Task: estimate the r2SCAN+rVV10 result for a neutral Sb atom on N's site in bare GaN(0001)-2×2 surface with Ga adatoms (1.05 nm² slab cell) (remark: includes a rearrangement of the surface).
Answer: QTAIM charge of the Sb atom in the fourth atomic layer -0.76 e

Task: estimate the r²SCAN result for the point defect Sb_Ga in Al3GaP4 (P-43m) (alloy with ordered site occupancies).
Answer: Bader charge of the Sb atom in charge state +2 0.88 e, Bader charge of the Sb atom in charge state +1 0.81 e and Bader charge of the Sb atom in charge state 0 0.75 e

Task: estimate the r2SCAN+rVV10 result for the point defect Sb_S in Ge4Se3S (P-1) (alloy with ordered site occupancies).
Answer: Bader charge of the Sb atom in charge state 0 -0.14 e and Bader charge of the Sb atom in charge state -1 -0.24 e